| Crystal | Space group | Theory | Reflectance at a wavelength of 450 nm [%] | Reflectance at a wavelength of 550 nm [%] | Reflectance at a wavelength of 633 nm [%] | Reflectance at a wavelength of 650 nm [%] |
|---|---|---|---|---|---|---|
| Zr5AlPb3 | P63/mcm, #193 | DFT-r2SCAN | 45 | 49 | 52 | 52 |
| NbV2Ru | P4/mmm, #123 | DFT-r2SCAN | 59 | 64 | 68 | 69 |
| AcPd4Cd | F-43m | DFT-r2SCAN | 59 | 60 | 57 | 55 |
| Rh4SiB | C2/c | DFT-r2SCAN | 49 | 59 | 63 | 63 |
| Y6Ge2TeS3 | C2/m | DFT-r2SCAN | 32 | 31 | 34 | 34 |
| AuSn2Se | R-3m, #166 | r2SCAN+rVV10 | 73 | 73 | 70 | 71 |
| Ba3Pt7Ag2 | R-3m, #166 | DFT-r2SCAN | 50 | 56 | 59 | 59 |
| Ca3Co4Si4 | I-43m, #217 | DFT-r2SCAN | 40 | 44 | 43 | 43 |
| YZn11Ga | C2/m, #12 | DFT-r2SCAN | 73 | 71 | 68 | 67 |
| HfRhAs | Pnma, #62 | DFT-r2SCAN | 50 | 49 | 54 | 54 |
| SrAg4F12 | Im-3m, #229 | DFT-r2SCAN | 40 | 77 | 83 | 83 |
| Ba2PaZrO6 | P4/mmm, #123 | DFT-r2SCAN | 12 | 11 | 10 | 10 |
| TiPd6Cu2 | C2/m, #12 | DFT-r2SCAN | 62 | 63 | 67 | 68 |
| SrPt2Ge2 | P4/nmm, #129 | DFT-r2SCAN | 46 | 60 | 68 | 69 |
| YAg2Au8 | C2/m | DFT-r2SCAN | 47 | 67 | 72 | 73 |
| SrAu5 | R32 | DFT-r2SCAN | 45 | 62 | 67 | 68 |
| ZrNb3Ga2C2 | P3m1, #156 | DFT-r2SCAN | 51 | 48 | 47 | 48 |
| ScMg2Pd5 | I4/mmm | DFT-r2SCAN | 62 | 57 | 51 | 51 |
| ScNbRuRh | F-43m, #216 | DFT-r2SCAN | 49 | 49 | 50 | 51 |
| Ba2PdGa3 | Fmmm, #69 | DFT-r2SCAN | 37 | 64 | 66 | 66 |
| WNiPt | Imm2, #44 | DFT-r2SCAN | 58 | 58 | 59 | 59 |
| BaAg4Sn | F-43m | DFT-r2SCAN | 63 | 71 | 71 | 69 |
| PmPo | Fm-3m, #225 | r2SCAN+rVV10 | 22 | 14 | 26 | 29 |
| Ag2AuZn6 | C2/m | DFT-r2SCAN | 67 | 75 | 83 | 84 |
| BaPdGa3 | I4mm, #107 | DFT-r2SCAN | 52 | 65 | 70 | 72 |
| HoPtIn | P-62m, #189 | DFT-r2SCAN | 50 | 49 | 48 | 47 |
| Mg8Pd2Zn | Cm, #8 | DFT-r2SCAN | 75 | 77 | 76 | 75 |
| BaAu2InS4 | I222, #23 | r2SCAN+rVV10 | 28 | 20 | 18 | 18 |
| Y2Ni4ZnP3 | P-4m2, #115 | DFT-r2SCAN | 43 | 41 | 46 | 47 |
| ScPd8Sb2 | C2/m, #12 | DFT-r2SCAN | 52 | 53 | 54 | 55 |
| Zr5TaGe4 | P4/m, #83 | DFT-r2SCAN | 43 | 47 | 48 | 47 |
| Mg6IrBi2 | P-62m, #189 | DFT-r2SCAN | 47 | 51 | 49 | 49 |